Calculated properties

Crystal, Symmetry, Functional, Calculated energy band gap [eV]
rhombohedral MgPdO₃, R3̄, DD-r2SCANH, 3.19